Computed values

compound	space group	system	method	remark	formation energy [eV/atom]
tetragonal V5Zn2Al	I4/mmm, tetragonal	-	DFT (r2SCAN)	-	-0.11
BaNiGe3	I4mm	-	RPA@r²SCAN	-	-0.42
Y2AuPt3	P4mm	-	DFT (PBEsol)	-	-0.86
Mg2ZnHg4Te7	R3m	-	mBEEF	doubtful: it includes the strain energy of another functional's geometry	-0.50
monoclinic Pt2GaSi	P21/m, monoclinic	-	MACE-MPA-0 (machine-learned potential)	-	-0.72
orthorhombic Cd3PbSe2Te2	Fmm2, orthorhombic	-	DFT (r2SCAN)	-	-0.56
β-dimagnesium diphosphate	C2/m, monoclinic	-	MACE-MPA-0 (machine-learned potential)	-	-2.71
rhombohedral Pd3In2Sn3	R-3m, rhombohedral	-	SOGGA11	-	-0.26
rhombohedral CuCPS	R3m, rhombohedral	R3m site ordering, fraction of unlike pairs = 55%	DFT (r2SCAN)	-	0.43
CdZnPbSe4	I-4	-	DFT (r2SCAN)	-	-0.51
tetragonal MnPt2Sb	I4/mmm, tetragonal	-	OFR2	-	-0.24
rhombohedral AuNCO	R-3, rhombohedral	-	rev-vdW-DF2	-	0.39
trigonal HfZrPtTe6	P3m1, trigonal	-	r²SCAN+rVV10	-	-0.82
monoclinic Pt2NiAgGa4	Pm, monoclinic	-	hybrid DFT (HSE06)	-	-0.45
tetragonal Pd4CoNiIn6	I4/mmm, tetragonal	-	hybrid DFT (HSE06)	-	-0.53
orthorhombic MnGeO2	Cmc21, orthorhombic	-	rev-vdW-DF2	-	-1.28